* monoclinic AgGeSiP3 (Cm, monoclinic): r²SCAN+SOC calculated band gap 0.00 eV
* PdCuAl2 (Fm-3m), (110) surface, 8.5 Å film: DFT-HSE06 calculated band gap 0.00 eV
* orthorhombic CdMgSSe (Pmc21, orthorhombic), (010) slab, film 14.4 angstroms in thickness: DFT-PBEsol calculated band gap 1.74 eV
* W2STe3 (Pm), sheet, 2 layers: r²SCAN+rVV10 calculated band gap 0.00 eV
* orthorhombic HgCdSeTe (Pmc21, orthorhombic), (110) slab, film 7.7 angstroms in thickness: BEEF-vdW calculated band gap 1.02 eV
* monoclinic In2PdSr2 (C2/m, monoclinic), (001) slab, film 11.0 angstroms in thickness: DFT (LDA) calculated band gap 0.00 eV
* cubic ReRb2I6 (Fm-3m, cubic), (111) slab, film 19.4 angstroms in thickness: TASK (remark: not the ground state) calculated band gap 2.18 eV
* rhombohedral VTi2WC4 (R3m, rhombohedral), (11-20) slab, film 4.5 angstroms in thickness: SOGGA calculated band gap 0.00 eV